Within PET-OMat-S (machine-learned potential), hexagonal InCoSc3 (space group P63/mmc) is found to have a volume of 21.3 Å³/atom.

Within r²SCAN, tetragonal Pd5PtP (space group P4/mmm) is found to have a volume of 15.1 Å³/atom.

Within GGA-PBEsol, orthorhombic NiYLa2 (space group Pnma) is found to have a volume of 27.3 Å³/atom.

Within r²SCAN, monoclinic W2V9 (space group C2/m) is found to have a volume of 13.8 Å³/atom.